{"compound": "trigonal tellurium (0001)", "space_group": "P3₁21", "system": "17.9 Å thick", "method": "PBE+D3(BJ)", "remark": "doubtful", "γ_surf [J/m^2]": 0.5}
{"compound": "D022 niobium trialuminide (100)", "system": "5.8 Å thick", "method": "rVV10+SOC", "remark": "doubtful: it includes the strain energy of another functional's geometry", "γ_surf [J/m^2]": 2.1}
{"compound": "Hf3WO8", "space_group": "Cmmm", "system": "(100) surface, 3.4 Å film", "method": "PET-OMat-S (machine-learned potential)", "γ_surf [J/m^2]": 1.8}
{"compound": "PdCu3As2", "space_group": "P-4m2", "system": "(001) surface, 11.8 Å film", "method": "PW91", "remark": "doubtful: it includes the strain energy of another functional's geometry", "γ_surf [J/m^2]": 0.6}
{"compound": "Pb₂SnSi₃Ge₆ (101̄0)", "space_group": "P31m", "system": "12.4 Å thick", "method": "LDA", "remark": "doubtful: it includes the strain energy of another functional's geometry", "γ_surf [J/m^2]": 0.8}
{"compound": "ordered Ga₀.₂Al₀.₈P (112̄0)", "space_group": "R3m", "system": "5.8 Å thick", "method": "PBE+D4", "remark": "doubtful: it includes the strain energy of another functional's geometry", "γ_surf [J/m^2]": 1.2}
{"compound": "2-manganese tetraphosphide (010)", "system": "10.8 Å thick", "method": "PET-OMat-S (machine-learned potential)", "γ_surf [J/m^2]": 0.9}
{"compound": "CdO", "space_group": "Fm-3m", "system": "(001) surface, 4.7 Å film", "method": "GGA-PBEsol", "γ_surf [J/m^2]": 0.7, "measured": "CdO (Fm-3m): mean surface energy 0.5 J/m² (rough surface enthalpy from heat of dissolution of powder, heat of solution calorimetry)"}
{"compound": "SnCu₂Ag (001)", "space_group": "Cmcm", "system": "6.6 Å thick", "method": "GGA-PBEsol", "γ_surf [J/m^2]": 1.0}
{"compound": "Ni₃Pt (100)", "space_group": "C2/m", "system": "8.5 Å thick", "method": "GGA-PBE", "γ_surf [J/m^2]": 1.8}
{"compound": "theta-alumina (001)", "system": "16.4 Å thick", "method": "rigid-ion Morse (force field)", "γ_surf [J/m^2]": 2.5, "measured": "Al2O3 (phase not stated): mean surface energy 0.905 J/m² (polycrystal)"}
{"compound": "Al₃Ga₂InAs₆ (010)", "space_group": "Cm", "system": "6.1 Å thick", "method": "PET-OMAD-S (machine-learned potential)", "γ_surf [J/m^2]": 0.7}